DFT results

MS0 predicts that AgMn2Te4Tl [I-42m] has a directional harmonic mean hole mass ⟨1/mh*⟩⁻¹ of 0.389 mₑ and a maximum site-projected spin moment of 4.321 Bohr magnetons. r²SCAN+D3(BJ) gives BaO7SrV2 [C2] an average high-frequency dielectric constant of 3.309 and a long-wavelength refractive index n∞ averaged over polarisation directions of 1.819. PET-OMAD-S (machine-learned potential) gives As4Hf3Ir4Zr [P-43m] a modulus of rigidity (Hill average) of 48.48 GPa, a Hill-averaged Young's modulus of 130.9 GPa, a highest Γ-point phonon frequency of the simulation cell of 232.8 cm⁻¹, a mixing energy relative to ZrIrAs and HfIrAs in the F-43m structure of -1.005 meV/atom, a Hill-averaged Poisson ratio of 0.350 and a longitudinal sound velocity vl (polycrystalline) of 4.105 km/s. MS-B86bl gives Ir3Mg [Imm2] (biaxially strained by -2.25% in the (001) plane) a near-Fermi-level density of states (DOS, window half-width ≈ 0.2 eV) of 0.440 states/eV per atom, an average Fermi velocity of 5.710 10⁵ m/s, a strain energy of 25.78 meV/atom and an average in-plane normal stress (+ tensile, − compressive) of -13.45 GPa. r²SCAN+rVV10 predicts that NbTaW [Imma] has a near-Fermi-level density of states (DOS, window half-width ≈ 0.2 eV) of 0.388 states/eV per atom. vdW-DF2 gives LiCuSc2Se4 [I-42m] (+5.4% shear strain between [100] and [001]) a strain energy of 3.713 meV/atom and a shearing stress of 0.815 GPa. r²SCAN gives Ta4WV [P4/mmm] a lowest q = 0 optical phonon frequency ν_opt (minus sign if imaginary) of 48.32 cm⁻¹. optB88-vdW predicts that ScYPt2 [P4/mmm] (remark: doubtful: it includes the strain energy of another functional's geometry) has a ΔHf of -1.29 eV atom⁻¹. HSE06+D3(BJ) gives Pd5SnSe2 [I4/mmm] (+3% biaxial strain in the (001) plane, other dimensions held) a computed energy band gap of 0.00 eV. r²SCAN predicts that SrAl2Te4 [P4/nbm] (-3% biaxial strain in the (110) plane) has an εs of 10.2. r²SCAN-L predicts that FeSe2Zn [P-4m2] (remark: not the ground state) has a computed energy band gap of 0.00 eV. HSE predicts that Ag5Sn [C2] has a ΔHf of -0.01 eV atom⁻¹.